DFT results

Formula  System  Theory  Remark  Bare-substrate work function [eV]
(111) face of bare aluminum  ordered monolayer of the phosphonic acid C6H6F9O3P (R-PO(OH)2 → RPO3H* + ½ H2, R = 1H,1H,2H,2H-perfluorohexyl), 1-molecule cell, 2.9 molecules/nm²  rev-vdW-DF2  not checked against measurements  4.22
(111) face of bare iridium  ordered monolayer of the phosphonic acid C8H19O3P (R-PO(OH)2 → RPO3* + H2, R = octyl), 1-molecule cell, 3.93 molecules/nm²  optB88-vdW on rev-vdW-DF2 geometries  not checked against measurements; noisy by about 0.05 eV  5.77